Calculated properties

compound & symmetry & case & theory & remark & result \\
\hline
trigonal Al2LaGe2 & P-3m1 & - & PBE & - & electronic density of states near the Fermi level (within about 0.2 eV) 0.375 states/eV per atom \\
tetragonal Mo2W & I4/mmm & (001) face, 18.8 Å film & LDA & - & electronic density of states near the Fermi level (within about 0.2 eV) 0.799 states/eV per atom \\
orthorhombic CuCo4 & Immm & (001) face, 12.2 Å film & LDA & - & electronic density of states near the Fermi level (within about 0.2 eV) 1.054 states/eV per atom; spin polarisation of the electronic states near the Fermi level -72.26 %; maximum local spin moment 1.789 μB \\
monoclinic Nb2TaN3 & Cm & - & PBE & doubtful & electronic density of states near the Fermi level (within about 0.2 eV) 0.083 states/eV per atom \\